DFT results

HSE06 ΔSCF on r2SCAN+rVV10 geometries run on bare (-111) surface of monoclinic HfO2, surface O atom (bonded to Hf, and to W of the adsorbate; 0.6 Å above the adsorbate-free surface's top heavy atom) beside reacted WF6 (split into F5W (on Hf and O) and F (on Hf)), surface coverage 0.76 nm⁻² (remark: its lab check passed, but had no case like this; other products may be lower) finished: core-level O 1s binding energy (from the vacuum level of the adsorbate-free surface, calibrated to one measured line) = 536.08 eV, core-level O 1s binding-energy shift (relative to the substrate's own line) = 0.59 eV
HSE06 ΔSCF on r2SCAN+rVV10 geometries run on α-cristobalite SiO2(101) with 4.9 single silanols per nm², surface O atom (bonded to H and Si, and to Hf of the adsorbate; level with the adsorbate-free surface's top heavy atom) beside intact adsorbed Hf(OEt)4, coverage 0.61 per nm² (remark: its lab check passed, but had no case like this; at best metastable, as a reacted form is lower) finished: core-level O 1s binding energy (from the vacuum level of the adsorbate-free surface, calibrated to one measured line) = 538.83 eV, core-level O 1s binding-energy shift (relative to the substrate's own line) = 0.88 eV
HSE06 ΔSCF on r2SCAN+rVV10 geometries run on surface-hydroxylated (0001) α-Al2O3 (areal density of bridging OH = 15.3 nm⁻²), surface O atom (bonded to Al, and to P of the adsorbate; accepting an H bond from O; 0.3 Å above the adsorbate-free surface's top heavy atom) beside reacted PCl3 (split into Cl2P (on O) and HCl (with H from the slab, with no bond to the surface)), surface coverage 0.73 nm⁻² (remark: its lab check passed, but had no case like this; other products may be lower) finished: core-level O 1s binding energy (from the vacuum level of the adsorbate-free surface, calibrated to one measured line) = 535.88 eV, core-level O 1s binding-energy shift (relative to the substrate's own line) = 1.72 eV
PBEsol ΔSCF on r2SCAN geometries run on TiN(001)/HfO2(010)/TiN(001) heterostructure with HfO2 in the monoclinic phase, O atom (bonded to 3 Hf at 2.01 to 2.25 Å; 2.8 Å from the defect's centre; 3.0 Å into the monoclinic HfO2(010) from the electrode's outer plane) at a Ti vacancy (in the electrode's outer plane) in a stack (remark: atoms' shifts narrowly missed their lab check; one small model of the interface; the stack has a lower, rebuilt form; the oxide's binding energies are probably too high) finished: core-level O 1s binding energy (from the Fermi level, calibrated to one measured line) = 530.28 eV